formula & space group & functional & bulk modulus B0 [GPa] & observed \\
\hline
B2 CoAl & Pm-3m & PET-OMAD-S (machine-learned potential) & 180 & bulk modulus = 162 GPa (CsCl type) \\